LAK + Boltzmann transport with a constant relaxation time run on Zn2V3N in P4132, cell and coordinates from the r²SCAN meta-GGA (remark: the same calculation in r2SCAN missed its lab check on Hall coefficients for a constant mean free path) finished: ordinary Hall coefficient R_0 in the weak-field limit at 295 K (negative for electron-like carriers) = -17.5 ×10⁻¹⁰ m³/C
LAK + Boltzmann transport with a constant mean free path run on In9Ni13 in C2/m, r2SCAN-optimized geometry with lattice parameters b < c < a (remark: the same calculation in r2SCAN missed its lab check) finished: direction-averaged ordinary low-field Hall coefficient R_H at 295 K (negative for electrons) = -0.826 ×10⁻¹⁰ m³/C
HSE06 + Boltzmann transport with a constant mean free path run on Ni2Si in Pnma, r2SCAN-relaxed structure, b < a < c (remark: the same calculation in r2SCAN missed its lab check; the mean Hall coefficient's sign depends on the scattering that is assumed) finished: low-field ordinary Hall constant at 295 K for a field applied along the a direction (positive if hole-like) = -0.271 ×10⁻¹⁰ m³/C, ordinary low-field Hall coefficient R_H for B ∥ b at 295 K (negative for electrons) = -2.36 ×10⁻¹⁰ m³/C, initial slope dρ_H/dB of the ordinary Hall resistivity at 295 K for B ∥ c (negative if electron-like) = -0.117 ×10⁻¹⁰ m³/C, direction-averaged ordinary low-field Hall coefficient R_H at 295 K (negative for electrons) = -0.915 ×10⁻¹⁰ m³/C
r2SCAN + Boltzmann transport with a constant relaxation time run on β′-ZnAu, cell and coordinates from the r²SCAN meta-GGA (remark: this method missed its lab check on Hall coefficients for a constant mean free path; the lattice has imaginary phonons at 295 K in one or more functionals) finished: ordinary Hall coefficient R_0 in the weak-field limit at 295 K (negative for electron-like carriers) = 0.143 ×10⁻¹⁰ m³/C
r2SCAN + Boltzmann transport with a constant mean free path run on B19 RhMo, r2SCAN-relaxed structure, b < a < c (remark: this method missed its lab check; the lattice has imaginary phonons at 295 K in one or more functionals) finished: low-field ordinary Hall constant at 295 K for a field applied along the a direction (positive if hole-like) = 1.75 ×10⁻¹⁰ m³/C, ordinary low-field Hall coefficient R_H for B ∥ b at 295 K (negative for electrons) = 1.82 ×10⁻¹⁰ m³/C, initial slope dρ_H/dB of the ordinary Hall resistivity at 295 K for B ∥ c (negative if electron-like) = 0.648 ×10⁻¹⁰ m³/C, direction-averaged ordinary low-field Hall coefficient R_H at 295 K (negative for electrons) = 1.41 ×10⁻¹⁰ m³/C
HSE06 + Boltzmann transport with a constant mean free path run on Cu2ScSi2 in I4/mmm, cell and coordinates from the r²SCAN meta-GGA (remark: the same calculation in r2SCAN missed its lab check) finished: low-field ordinary Hall constant at 295 K for a field applied along the a direction (positive if hole-like) = 1.98 ×10⁻¹⁰ m³/C, initial slope dρ_H/dB of the ordinary Hall resistivity at 295 K for B ∥ c (negative if electron-like) = 0.984 ×10⁻¹⁰ m³/C, direction-averaged ordinary low-field Hall coefficient R_H at 295 K (negative for electrons) = 1.65 ×10⁻¹⁰ m³/C
LAK + Boltzmann transport with a constant relaxation time run on alpha-HfSb2, r2SCAN-optimized geometry with lattice parameters c < a < b (remark: the same calculation in r2SCAN missed its lab check on Hall coefficients for a constant mean free path; the mean Hall coefficient's sign depends on the scattering that is assumed; so anisotropic that a polycrystal's value can lie far from the mean) finished: low-field ordinary Hall constant at 295 K for a field applied along the a direction (positive if hole-like) = -9.30 ×10⁻¹⁰ m³/C, ordinary low-field Hall coefficient R_H for B ∥ b at 295 K (negative for electrons) = -13.0 ×10⁻¹⁰ m³/C, initial slope dρ_H/dB of the ordinary Hall resistivity at 295 K for B ∥ c (negative if electron-like) = -50.7 ×10⁻¹⁰ m³/C, direction-averaged ordinary low-field Hall coefficient R_H at 295 K (negative for electrons) = -24.3 ×10⁻¹⁰ m³/C
r2SCAN + Boltzmann transport with a constant mean free path run on delta-TaN in Fm-3m, cell and coordinates from the r²SCAN meta-GGA (remark: this method missed its lab check; the lattice has imaginary phonons at 295 K in one or more functionals) finished: ordinary Hall coefficient R_0 in the weak-field limit at 295 K (negative for electron-like carriers) = -0.457 ×10⁻¹⁰ m³/C
r2SCAN + Boltzmann transport with a constant mean free path run on Cu2GeS3 in Imm2, relaxed using the r2SCAN functional, a the shortest axis and b the longest (remark: this method missed its lab check; its Fermi surface is small, so slight doping could change this greatly; it has a gap, or nearly one, in some functional, so may be no metal; a component's sign depends on the scattering that is assumed; so anisotropic that a polycrystal's value can lie far from the mean) finished: low-field ordinary Hall constant at 295 K for a field applied along the a direction (positive if hole-like) = -1240 ×10⁻¹⁰ m³/C, ordinary low-field Hall coefficient R_H for B ∥ b at 295 K (negative for electrons) = 369 ×10⁻¹⁰ m³/C, initial slope dρ_H/dB of the ordinary Hall resistivity at 295 K for B ∥ c (negative if electron-like) = -1090 ×10⁻¹⁰ m³/C, direction-averaged ordinary low-field Hall coefficient R_H at 295 K (negative for electrons) = -656 ×10⁻¹⁰ m³/C
LAK + Boltzmann transport with a constant relaxation time run on half-Heusler LiInSn in F-43m, r2SCAN structure (remark: the same calculation in r2SCAN missed its lab check on Hall coefficients for a constant mean free path; its Fermi surface is small, so slight doping could change this greatly) finished: ordinary Hall coefficient R_0 in the weak-field limit at 295 K (negative for electron-like carriers) = -327 ×10⁻¹⁰ m³/C
r2SCAN + spin-orbit coupling + Boltzmann transport with a constant mean free path run on Ta5Ga3 in I4/mcm, r2SCAN structure (remark: the same calculation in r2SCAN missed its lab check; so anisotropic that a polycrystal's value can lie far from the mean) finished: low-field ordinary Hall constant at 295 K for a field applied along the a direction (positive if hole-like) = 5.73 ×10⁻¹⁰ m³/C, initial slope dρ_H/dB of the ordinary Hall resistivity at 295 K for B ∥ c (negative if electron-like) = 2.53 ×10⁻¹⁰ m³/C, direction-averaged ordinary low-field Hall coefficient R_H at 295 K (negative for electrons) = 4.67 ×10⁻¹⁰ m³/C
PBEsol + Boltzmann transport with a constant relaxation time run on Rh3YB2 in P6/mmm, cell and coordinates from the r²SCAN meta-GGA (remark: the same calculation in r2SCAN missed its lab check on Hall coefficients for a constant mean free path; a component's sign depends on the scattering that is assumed; so anisotropic that a polycrystal's value can lie far from the mean) finished: low-field ordinary Hall constant at 295 K for a field applied along the a direction (positive if hole-like) = 1.43 ×10⁻¹⁰ m³/C, initial slope dρ_H/dB of the ordinary Hall resistivity at 295 K for B ∥ c (negative if electron-like) = -2.50 ×10⁻¹⁰ m³/C, direction-averaged ordinary low-field Hall coefficient R_H at 295 K (negative for electrons) = 0.122 ×10⁻¹⁰ m³/C
HSE06 + Boltzmann transport with a constant relaxation time run on PdSbSe in P213, cell and coordinates from the r²SCAN meta-GGA (remark: the same calculation in r2SCAN missed its lab check on Hall coefficients for a constant mean free path; the mean Hall coefficient's sign depends on the scattering that is assumed) finished: ordinary Hall coefficient R_0 in the weak-field limit at 295 K (negative for electron-like carriers) = -8.62 ×10⁻¹⁰ m³/C
PBEsol + Boltzmann transport with a constant mean free path run on La5Cu4P4O4Cl2 in I4/mmm, r2SCAN structure (remark: the same calculation in r2SCAN missed its lab check; a component's sign depends on the scattering that is assumed; may not be converged; so anisotropic that a polycrystal's value can lie far from the mean; numerically unsure, as it hardly conducts in one direction) finished: low-field ordinary Hall constant at 295 K for a field applied along the a direction (positive if hole-like) = 72.5 ×10⁻¹⁰ m³/C, initial slope dρ_H/dB of the ordinary Hall resistivity at 295 K for B ∥ c (negative if electron-like) = 6.55 ×10⁻¹⁰ m³/C, direction-averaged ordinary low-field Hall coefficient R_H at 295 K (negative for electrons) = 50.5 ×10⁻¹⁰ m³/C
r2SCAN + spin-orbit coupling + Boltzmann transport with a constant mean free path run on La4B4Cl5 in C2/m, r2SCAN-optimized geometry with lattice parameters b < c < a (remark: the same calculation in r2SCAN missed its lab check; may not be converged; so anisotropic that a polycrystal's value can lie far from the mean; numerically unsure, as it hardly conducts in one direction) finished: direction-averaged ordinary low-field Hall coefficient R_H at 295 K (negative for electrons) = 162 ×10⁻¹⁰ m³/C
PBEsol + Boltzmann transport with a constant relaxation time run on alpha-Ta2C in P-3m1, cell and coordinates from the r²SCAN meta-GGA (remark: the same calculation in r2SCAN missed its lab check on Hall coefficients for a constant mean free path) finished: low-field ordinary Hall constant at 295 K for a field applied along the a direction (positive if hole-like) = -28.0 ×10⁻¹⁰ m³/C, initial slope dρ_H/dB of the ordinary Hall resistivity at 295 K for B ∥ c (negative if electron-like) = -19.3 ×10⁻¹⁰ m³/C, direction-averaged ordinary low-field Hall coefficient R_H at 295 K (negative for electrons) = -25.1 ×10⁻¹⁰ m³/C
r2SCAN + spin-orbit coupling + Boltzmann transport with a constant relaxation time run on Ga4Ba in I4/mmm, cell and coordinates from the r²SCAN meta-GGA (remark: the same calculation in r2SCAN missed its lab check on Hall coefficients for a constant mean free path; the mean Hall coefficient's sign depends on the scattering that is assumed) finished: low-field ordinary Hall constant at 295 K for a field applied along the a direction (positive if hole-like) = 2.92 ×10⁻¹⁰ m³/C, initial slope dρ_H/dB of the ordinary Hall resistivity at 295 K for B ∥ c (negative if electron-like) = -0.117 ×10⁻¹⁰ m³/C, direction-averaged ordinary low-field Hall coefficient R_H at 295 K (negative for electrons) = 1.91 ×10⁻¹⁰ m³/C
r2SCAN + Boltzmann transport with a constant relaxation time run on Mg in I4/mmm, cell and coordinates from the r²SCAN meta-GGA (remark: this method missed its lab check on Hall coefficients for a constant mean free path; in the main functional it relaxed into a higher symmetry; the lattice has imaginary phonons at 295 K in one or more functionals) finished: low-field ordinary Hall constant at 295 K for a field applied along the a direction (positive if hole-like) = -0.510 ×10⁻¹⁰ m³/C, initial slope dρ_H/dB of the ordinary Hall resistivity at 295 K for B ∥ c (negative if electron-like) = -0.511 ×10⁻¹⁰ m³/C, direction-averaged ordinary low-field Hall coefficient R_H at 295 K (negative for electrons) = -0.511 ×10⁻¹⁰ m³/C
r2SCAN + Boltzmann transport with a constant relaxation time run on BaHg in Pm-3m, r2SCAN structure (remark: this method missed its lab check on Hall coefficients for a constant mean free path; the mean Hall coefficient's sign depends on the scattering that is assumed) finished: ordinary Hall coefficient R_0 in the weak-field limit at 295 K (negative for electron-like carriers) = -0.568 ×10⁻¹⁰ m³/C
HSE06 + Boltzmann transport with a constant mean free path run on Sr2Au6Zn3 in R-3c, r2SCAN structure (remark: the same calculation in r2SCAN missed its lab check; the mean Hall coefficient's sign depends on the scattering that is assumed) finished: low-field ordinary Hall constant at 295 K for a field applied along the a direction (positive if hole-like) = -2.42 ×10⁻¹⁰ m³/C, initial slope dρ_H/dB of the ordinary Hall resistivity at 295 K for B ∥ c (negative if electron-like) = 2.79 ×10⁻¹⁰ m³/C, direction-averaged ordinary low-field Hall coefficient R_H at 295 K (negative for electrons) = -0.688 ×10⁻¹⁰ m³/C
LAK + Boltzmann transport with a constant relaxation time run on Ta9Ni2S6 in P-62m, cell and coordinates from the r²SCAN meta-GGA (remark: the same calculation in r2SCAN missed its lab check on Hall coefficients for a constant mean free path; so anisotropic that a polycrystal's value can lie far from the mean) finished: low-field ordinary Hall constant at 295 K for a field applied along the a direction (positive if hole-like) = -5.17 ×10⁻¹⁰ m³/C, initial slope dρ_H/dB of the ordinary Hall resistivity at 295 K for B ∥ c (negative if electron-like) = -29.2 ×10⁻¹⁰ m³/C, direction-averaged ordinary low-field Hall coefficient R_H at 295 K (negative for electrons) = -13.2 ×10⁻¹⁰ m³/C
HSE06 + Boltzmann transport with a constant mean free path run on Mg2Ni3Si in R-3m, r2SCAN structure (remark: the same calculation in r2SCAN missed its lab check; a component's sign depends on the scattering that is assumed; so anisotropic that a polycrystal's value can lie far from the mean) finished: low-field ordinary Hall constant at 295 K for a field applied along the a direction (positive if hole-like) = 2.48 ×10⁻¹⁰ m³/C, initial slope dρ_H/dB of the ordinary Hall resistivity at 295 K for B ∥ c (negative if electron-like) = 5.58 ×10⁻¹⁰ m³/C, direction-averaged ordinary low-field Hall coefficient R_H at 295 K (negative for electrons) = 3.52 ×10⁻¹⁰ m³/C
PBEsol + Boltzmann transport with a constant mean free path run on MgY2Ge2 in P4/mbm, cell and coordinates from the r²SCAN meta-GGA (remark: the same calculation in r2SCAN missed its lab check) finished: low-field ordinary Hall constant at 295 K for a field applied along the a direction (positive if hole-like) = -1.82 ×10⁻¹⁰ m³/C, initial slope dρ_H/dB of the ordinary Hall resistivity at 295 K for B ∥ c (negative if electron-like) = 17.3 ×10⁻¹⁰ m³/C, direction-averaged ordinary low-field Hall coefficient R_H at 295 K (negative for electrons) = 4.54 ×10⁻¹⁰ m³/C
HSE06 + Boltzmann transport with a constant mean free path run on Al2YGe2 in P-3m1, cell and coordinates from the r²SCAN meta-GGA (remark: the same calculation in r2SCAN missed its lab check; so anisotropic that a polycrystal's value can lie far from the mean) finished: low-field ordinary Hall constant at 295 K for a field applied along the a direction (positive if hole-like) = -8.17 ×10⁻¹⁰ m³/C, initial slope dρ_H/dB of the ordinary Hall resistivity at 295 K for B ∥ c (negative if electron-like) = -1.55 ×10⁻¹⁰ m³/C, direction-averaged ordinary low-field Hall coefficient R_H at 295 K (negative for electrons) = -5.96 ×10⁻¹⁰ m³/C
r2SCAN + Boltzmann transport with a constant mean free path run on Os5Sc2B4 in Pbam, r2SCAN-optimized geometry with lattice parameters c < a < b (remark: this method missed its lab check; so anisotropic that a polycrystal's value can lie far from the mean) finished: low-field ordinary Hall constant at 295 K for a field applied along the a direction (positive if hole-like) = 10.9 ×10⁻¹⁰ m³/C, ordinary low-field Hall coefficient R_H for B ∥ b at 295 K (negative for electrons) = -32.0 ×10⁻¹⁰ m³/C, initial slope dρ_H/dB of the ordinary Hall resistivity at 295 K for B ∥ c (negative if electron-like) = -12.2 ×10⁻¹⁰ m³/C, direction-averaged ordinary low-field Hall coefficient R_H at 295 K (negative for electrons) = -11.1 ×10⁻¹⁰ m³/C
r2SCAN + Boltzmann transport with a constant relaxation time run on Pd3SrO4 in Pm-3n, cell and coordinates from the r²SCAN meta-GGA (remark: this method missed its lab check on Hall coefficients for a constant mean free path; it has a gap, or nearly one, in some functional, so may be no metal) finished: ordinary Hall coefficient R_0 in the weak-field limit at 295 K (negative for electron-like carriers) = 28.0 ×10⁻¹⁰ m³/C
PBEsol + Boltzmann transport with a constant mean free path run on AlIr5Mg2B2 in P4/mbm, cell and coordinates from the r²SCAN meta-GGA (remark: the same calculation in r2SCAN missed its lab check; a component's sign depends on the scattering that is assumed; so anisotropic that a polycrystal's value can lie far from the mean) finished: low-field ordinary Hall constant at 295 K for a field applied along the a direction (positive if hole-like) = 2.85 ×10⁻¹⁰ m³/C, initial slope dρ_H/dB of the ordinary Hall resistivity at 295 K for B ∥ c (negative if electron-like) = -0.854 ×10⁻¹⁰ m³/C, direction-averaged ordinary low-field Hall coefficient R_H at 295 K (negative for electrons) = 1.61 ×10⁻¹⁰ m³/C
PBEsol + Boltzmann transport with a constant mean free path run on tetragonal Cr2B, cell and coordinates from the r²SCAN meta-GGA (remark: the same calculation in r2SCAN missed its lab check; the lattice has imaginary phonons at 295 K in one or more functionals; a component's sign depends on the scattering that is assumed; so anisotropic that a polycrystal's value can lie far from the mean) finished: low-field ordinary Hall constant at 295 K for a field applied along the a direction (positive if hole-like) = -1.41 ×10⁻¹⁰ m³/C, initial slope dρ_H/dB of the ordinary Hall resistivity at 295 K for B ∥ c (negative if electron-like) = 0.204 ×10⁻¹⁰ m³/C, direction-averaged ordinary low-field Hall coefficient R_H at 295 K (negative for electrons) = -0.873 ×10⁻¹⁰ m³/C
r2SCAN + Boltzmann transport with a constant mean free path run on RhTi2 in I4/mmm, cell and coordinates from the r²SCAN meta-GGA (remark: this method missed its lab check) finished: low-field ordinary Hall constant at 295 K for a field applied along the a direction (positive if hole-like) = -0.854 ×10⁻¹⁰ m³/C, initial slope dρ_H/dB of the ordinary Hall resistivity at 295 K for B ∥ c (negative if electron-like) = 4.04 ×10⁻¹⁰ m³/C, direction-averaged ordinary low-field Hall coefficient R_H at 295 K (negative for electrons) = 0.777 ×10⁻¹⁰ m³/C
LAK + Boltzmann transport with a constant mean free path run on Ga3Lu in Pm-3m, cell and coordinates from the r²SCAN meta-GGA (remark: the same calculation in r2SCAN missed its lab check) finished: ordinary Hall coefficient R_0 in the weak-field limit at 295 K (negative for electron-like carriers) = -0.726 ×10⁻¹⁰ m³/C
r2SCAN + Boltzmann transport with a constant relaxation time run on HgTl in Pm-3m, r2SCAN structure (remark: this method missed its lab check on Hall coefficients for a constant mean free path) finished: ordinary Hall coefficient R_0 in the weak-field limit at 295 K (negative for electron-like carriers) = -2.32 ×10⁻¹⁰ m³/C
LAK + Boltzmann transport with a constant relaxation time run on CaAl2Si2 in P-3m1, r2SCAN structure (remark: the same calculation in r2SCAN missed its lab check on Hall coefficients for a constant mean free path; its Fermi surface is small, so slight doping could change this greatly; a component's sign depends on the scattering that is assumed; may not be converged; so anisotropic that a polycrystal's value can lie far from the mean) finished: low-field ordinary Hall constant at 295 K for a field applied along the a direction (positive if hole-like) = 167 ×10⁻¹⁰ m³/C, initial slope dρ_H/dB of the ordinary Hall resistivity at 295 K for B ∥ c (negative if electron-like) = 161 ×10⁻¹⁰ m³/C, direction-averaged ordinary low-field Hall coefficient R_H at 295 K (negative for electrons) = 165 ×10⁻¹⁰ m³/C